rev-vdW-DF2 predicts that an ordered monolayer of the carboxylic acid C9H18O2 (R-COOH → RCOO* + ½ H2, R = octyl) on clean Ta(110) (4.35 molecules/nm², 1 per cell) (remark: not checked against measurements) has a work function of the uncoated surface of 5.03 eV.

BEEF-vdW on rev-vdW-DF2 geometries predicts that an ordered monolayer of the thiol C8H18S (R-SH → RS* + ½ H2, R = octyl) on bare Ir(111) (5.24 molecules per nm², 1 per cell) (remark: not checked against measurements) has a work function of the uncoated surface of 5.72 eV.

optB88-vdW on rev-vdW-DF2 geometries predicts that an ordered monolayer of the thiol C11H24OS (R-SH → RS* + ½ H2, R = 11-hydroxyundecyl) on clean Mo(110) (3.58 molecules/nm², 1 per cell) (remark: not checked against measurements; noisy by about 0.05 eV) has a work function of the uncoated surface of 4.85 eV.

optB88-vdW on rev-vdW-DF2 geometries predicts that an ordered monolayer of the carboxylic acid C5H10O2 (R-COOH → RCOO* + ½ H2, R = butyl) on bare Ag(111) (3.97 molecules per nm², 2 per cell) (remark: not checked against measurements; noisy by about 0.05 eV) has a work function of the uncoated surface of 4.81 eV.

optB88-vdW on rev-vdW-DF2 geometries predicts that an ordered monolayer of the thiol C12H23F3S (R-SH → RS* + ½ H2, R = 12,12,12-trifluorododecyl) on clean Cu(111) (3.04 molecules/nm², 1 per cell) (remark: not checked against measurements; noisy by about 0.05 eV) has a work function of the uncoated surface of 5.06 eV.

optB88-vdW on rev-vdW-DF2 geometries predicts that an ordered monolayer of the alcohol C4H10O (R-OH → RO* + ½ H2, R = butyl) on clean Co(0001) (5.44 molecules/nm², 2 per cell) (remark: not checked against measurements; noisy by about 0.05 eV) has a work function of the uncoated surface of 5.22 eV.

optB88-vdW on rev-vdW-DF2 geometries predicts that an ordered monolayer of the phosphonic acid C12H27O3P (R-PO(OH)2 → RPO3H* + ½ H2, R = dodecyl) on clean W(110) (3.54 molecules/nm², 1 per cell) (remark: not checked against measurements; noisy by about 0.05 eV) has a work function of the uncoated surface of 5.06 eV.

optB88-vdW on rev-vdW-DF2 geometries predicts that an ordered monolayer of the alcohol C18H38O (R-OH → RO* + ½ H2, R = octadecyl) on clean Ru(0001) (5.29 molecules/nm², 1 per cell) (remark: not checked against measurements; noisy by about 0.05 eV) has a work function of the uncoated surface of 5.31 eV.

optB88-vdW on rev-vdW-DF2 geometries gives an ordered monolayer of the carboxylic acid C9H18O2 (R-COOH → RCOO* + ½ H2, R = octyl) on uncoated TiN(100) substrate (4.48 molecules/nm², 2 per cell) (remark: not checked against measurements; noisy by about 0.05 eV) a work function of the uncoated surface of 3.18 eV.